First-principles data

DFT (LDA) run on Ni3CoAl6 (P3m1) finished: electronic density of states near the Fermi level (within about 0.2 eV) = 0.375 states/eV per atom